First-principles data

When C on O's site next to F on O's site in HfO2 (Pca21) (charge 0, spin 1/2, on the O site with 3 Hf at a mean 2.10 Å and the O site with 4 Hf at a mean 2.18 Å, about C1 symmetry, nucleus: F with 3 Hf at 2.19 to 2.29 Å and 1 O at 2.44 Å, part of the defect, 2.79 Å from the atom with the most spin) is calculated with HSE (remark: this charge is never the stable one; the electron may be partly the host's own), the net spin on the atom (in its Voronoi cell) is 0.001 electrons.